| compound | space group | system | functional | remark | result |
|---|---|---|---|---|---|
| an isolated pair of neutral Cr and Re atoms | - | lowest electronic state found | scalar-relativistic r²SCAN | - | energy of the next electron configuration found above the lowest (1.4 Å apart) 0.30 eV; energy of the next electron configuration found above the lowest (1.5 Å apart) 0.10 eV; energy of the next electron configuration found above the lowest (1.6 Å apart) 0.04 eV; energy of the next electron configuration found above the lowest (1.8 Å apart) 0.14 eV; energy of the next electron configuration found above the lowest (2 Å apart) 0.42 eV |
| gas-phase dissociative ionization e⁻ + Ga(C5Me5)Me2 → GaMe2 + C5Me5⁺ + 2 e⁻ | - | - | r²SCAN-D4//ωB97X-D3(BJ) | not checked against measurements | thermochemical threshold energy at 0 K 9.12 eV |
| amorphous SiO₂ with one OH group per six Si atoms (Si₃₆O₇₅H₆ model) | - | one Ne atom, diffusion bottleneck of a single cell, in an Si7O7 ring, centered 2.15 Å from the closest atom of the guest-free glass, closest contact d(Ne–O) = 2.52 Å | r²SCAN+rVV10 | the glass is a bond-switching model | length of the hop over the barrier 4.3 Å; largest net move of an atom of the glass in the hop over the barrier 0.2 Å; barrier of that single hop from its shallower side (at coarser settings) 0.15 eV; barrier of that single hop from its deeper side (at coarser settings) 0.35 eV |
| H₂O on bare (112̄0)-oriented 4H-SiC | - | undissociated, 0.93 molecules/nm² | r²SCAN+rVV10 | the search probably missed a loosely bound state; at best metastable, as a reacted form is lower in r2SCAN+rVV10 | shortest bond from adsorbate O to surface C 1.61 Å; largest change in O-H bond length on adsorption 0.045 Å |
| gas-phase dissociation SH(NMe2) → S(NMe2) + H | - | - | B2GP-PLYP-D3(BJ)//ωB97X-D3(BJ) | not checked against measurements | bond dissociation energy at 0 K 2.80 eV |
| electron-impact cracking of CH₃I gas to CH₂I⁺ + H + 2e⁻ | - | - | ωB97M-V//ωB97X-D3(BJ) | - | thermochemical threshold energy at 0 K 12.65 eV |
| substitutional B at a site 4.4 Å below the Mo(110) surface | - | - | r²SCAN+rVV10 on rescaled rev-vdW-DF2 geometries | the same calculation in rev-vdW-DF2 missed its lab check on pure metals | substitution energy (B taken from gaseous BH3 minus 3/2 H2, Mo returned to solid Mo) 1.04 eV |
| the aqueous cleavage of the Sn-O bond of Sn(OH)3-OSn(OH)3 (a cluster model of SnO2) by HF2⁻ with NH4⁺ | - | 3 further explicit waters, etchant at 1 mol/L, its parts already together, a path on which the metal first binds the new group | ωB97M-V/C-PCM//B3LYP-D4 | this method missed its lab check; includes the metal's uptake of water; the metal may hold too few waters; forms with a further bridge, which can be much lower, were left out | Gibbs energy of the product complex relative to the separated reactants (25 °C) -111.4 kJ/mol |
| α-cristobalite SiO₂(101) surface with 4.9 single silanol groups per nm² | - | band of the antisymmetric C-H stretch of CH3 bonded to Ga (4 modes per cell) at the reacting site after the step O-H* + GaMe3 → O-GaMe2* + CH4, in-plane cell area of 1.6 nm² | GGA-PBEsol | such values missed their lab check in r2SCAN+rVV10; the product may have lower forms | harmonic wavenumber (intensity-weighted mean) 3054 cm-1 |
| copper (Cu) | Fm3̄m | interstitial F at the (111) extrinsic stacking fault | PBEsol on r²SCAN geometries | not checked against measurements | segregation energy (on the lowest site in the fault, negative if bound) -0.137 eV |
| W_In with added H near the a-Al₂O₃/a-In₃GaZn₂O₈ interface | - | 6.5 Å into the a-In₃GaZn₂O₈ from interface 1 | r²SCAN | one site in one model; not checked against measurements | passivation reaction energy (negative if exothermic) exchanging atoms with H2 molecules (Fermi level at mid-gap of amorphous In3GaZn2O8) -0.76 eV |
| AlB2-type niobium diboride | P6/mmm | - | r²SCAN+rVV10//rev-vdW-DF2 | not checked against measurements | harmonic free energy of formation at 200 °C -0.769 eV/atom; harmonic free energy of formation at 300 °C -0.767 eV/atom; harmonic free energy of formation at 400 °C -0.765 eV/atom |
| H atom transfer from adsorbed CH₃CHCH₃ to the Al-terminated Al₃Ti(110) surface, leaving CH₃CHCH₂* | - | - | RPBE//rev-vdW-DF2 | not checked against measurements | reaction energy (each species adsorbed separately) 0.85 eV |
| the aqueous cleavage of the Si-N bond of Si(NHSiH3)2F-NHSiH3 (a cluster model of silicon nitride) by HF with HCl | - | 3 further explicit waters, etchant at 1 mol/L, its parts already together, associative path | ωB97M-V/SMD//B3LYP-D4 | this method missed its lab check; ωB97M-V's Si-N barriers are far below those from measured etch rates | Gibbs energy barrier at 25 °C (largest rise from the reactants or any minimum reached first) 46.4 kJ/mol; log10 of the Eyring rate per bond in s⁻¹ (25 °C, 1 mol/L of preassociated etchant) 4.7 |
| Al3 Os2 | I4/mmm | Os_Al–Al_i defect pair, energetically most favorable configuration among those sampled | r²SCAN + dilute-defect thermodynamics with r²SCAN vibrations | not checked against measurements; uses lower magnetic states in which it wasn't relaxed | log10 of the equilibrium concentration per lattice site at 400 °C (stoichiometric crystal) -48.9; log10 of the equilibrium concentration per lattice site at 400 °C (0.2 at.% excess Al) -53.8; log10 of the equilibrium concentration per lattice site at 400 °C (0.2 at.% excess Os) -44.0 |
| β-Si₃N₄(0001) with a NH₂ coverage of 6.0 nm⁻² and a NH coverage of 6.0 nm⁻² | - | etch step (*N)SiF3 + NH3(g) → *NH + SiF3(NH2)(g) (NH3 breaking the last Si-N back bond; once the site has reacted with 2 HF), surface area of 1.50 nm² per cell | ωB97M-V//r²SCAN+rVV10 with a CCSD(T) cluster correction | r2SCAN+rVV10 missed its lab check on barriers; a higher saddle may lie on the way; the saddle covers only a later part of the step | activation barrier (from the adsorbed state) 1.10 eV; transition-state energy (relative to the separated reactants) 0.58 eV |
| the reaction CHNH* → HCN* + H* on Mo/Si-terminated tetragonal MoSi2(110) | - | - | rev-vdW-DF2 | this method missed its lab check | activation barrier from the adsorbed reactant 1.35 eV |
| splitting of RuH(PF₂)₂(PF₃)₂* into co-products RuH(PF₂)(PF₃)₂* and PF₂* on the (0001) face of ruthenium | - | - | rev-vdW-DF2 | the saddle has no imaginary mode on a rigid slab; the path may not begin at the reactant's pose | Ru-P distance in the transition state (breaking bond) 2.86 Å; net Bader charge on the adsorbate in the transition state -0.51 e; zero-point correction to the forward barrier -0.03 eV |
| atomic F adsorbed on Al-terminated γ-TiAl(110) | - | - | rev-vdW-DF2 | - | zero-point energy change on adsorption 0.04 eV; net Bader charge on the adsorbate -1.00 e; work function change on adsorption (one adsorbate per 1.37 nm²) 0.03 eV; highest harmonic wavenumber of the adsorbate 336 cm-1 |
| gas-phase dissociative electron attachment e⁻ + Mo(O)Et → MoEt⁻ + O | - | - | r²SCAN-D4//ωB97X-D3(BJ) | not checked against measurements | thermochemical threshold energy at 0 K 5.83 eV |
| amorphous Al₂O₃ film surface with an areal OH density of 7.2/nm² | - | H2O adsorbed on a full inhibitor layer of acetic acid (bound by AcOH + OH* → C2H3O2* + H2O; 5.4 per nm²), 1.11 nm² surface unit cell, gas-phase pressure of 10 Pa | transition-state theory on rev-vdW-DF2//r²SCAN+rVV10 | r2SCAN+rVV10 missed its lab check on layers' densities and losses; one patch of a glass that a learned potential made; the slab has a lower form | log10 of the equilibrium fractional coverage by the intact molecule, ignoring reactions (250 °C) -4.7 |
| InGaZnO₄ in a low-density amorphous state at 5.24 g/cm³ | - | O atom (neighbours Ga at 1.83 Å (which has 4 O), Ga at 1.89 Å (5 O), Ga at 1.95 Å (5 O)), non-defective cell, melt-quench realization 1, spectrum broadened by 1 eV, photon energies calibrated using the experimental ZnO peak | r²SCAN with a full core hole | not checked against measurements; a learned potential made the glass | peak cross-section of the O K-edge absorption (1st of 4 peaks) 1.25 Mb; peak cross-section of the O K-edge absorption (2nd of 4 peaks) 0.83 Mb; peak cross-section of the O K-edge absorption (3rd of 4 peaks) 0.80 Mb; peak cross-section of the O K-edge absorption (4th of 4 peaks) 0.77 Mb |
| non-crystalline In-Zn oxide of metal composition In:Zn = 1:1 | - | Zn atom (bonded to 4 O; to 5 O without the defect; 2.57 Å from the defect) at an O vacancy (charge 0; the missing O was bonded to 2 In and 3 Zn; nearest metals Zn at 1.7 Å, In at 2.0 Å, Zn at 2.2 Å, Zn at 2.6 Å and In at 2.6 Å) | HSE06 on r²SCAN geometries | such values missed their lab check; a learned potential made the glass; the sign means little, as η is near 1 | quadrupole coupling C_Q of ⁶⁷Zn 28.0 MHz |
| gaseous SOBr | - | name: bromooxosulfur | PBE0-D3(BJ)//ωB97X-D3(BJ) | not checked against measurements | vertical ionization energy 9.66 eV; adiabatic ionization energy 9.49 eV; vertical electron affinity 1.52 eV |